First-principles data

a-In–Ga–Zn–O with cation ratio In:Ga:Zn = 4:2:3, O atom (bonded to 3 In and 1 Zn; 2.95 Å from the defect) at an O vacancy (charge +2; the missing O was bonded to 3 In and 1 Ga; nearest metals In at 2.0 Å, In at 2.4 Å, In at 2.7 Å, Ga at 2.9 Å and In at 3.2 Å)
functional: LAK on r²SCAN geometries
remark: such values missed their lab check; a learned potential made the glass
nuclear quadrupole coupling constant C_Q of ¹⁷O: -1.43 MHz

glassy InGaZnO4, O atom (bonded to 1 In and 3 Ga; to 3 Ga without the defect; 3.47 Å from the defect) at an O vacancy (charge +2; the missing O was bonded to 1 Ga and 2 Zn; nearest metals Zn at 2.6 Å, Zn at 2.8 Å, Zn at 2.9 Å, Ga at 2.9 Å and Ga at 3.5 Å)
functional: DFT-r2SCAN
remark: such values missed their lab check; a learned potential made the glass
nuclear quadrupole coupling constant C_Q of ¹⁷O: 2.26 MHz
electric field gradient asymmetry parameter: 0.72

a-In–Ga–Zn–O with cation ratio In:Ga:Zn = 1:1:4, O atom (bonded to 2 In and 2 Zn; 3.54 Å from the defect) at an O vacancy (charge 0; the missing O was bonded to 2 In and 2 Zn; nearest metals In at 1.8 Å, In at 2.2 Å, Zn at 2.4 Å, Zn at 3.0 Å and Zn at 3.4 Å)
functional: HSE06 on r²SCAN geometries
remark: such values missed their lab check; a learned potential made the glass; it may ionize in a larger cell
nuclear quadrupole coupling constant C_Q of ¹⁷O: 2.45 MHz

a-In–Ga–Zn–O with cation ratio In:Ga:Zn = 3:1:2, O atom (bonded to 3 In and 1 Zn at 2.04 to 2.25 Å), defect-free, quenched sample 2
functional: DFT-r2SCAN
remark: such values missed their lab check; a learned potential made the glass
nuclear quadrupole coupling constant C_Q of ¹⁷O: -2.75 MHz
electric field gradient asymmetry parameter: 0.24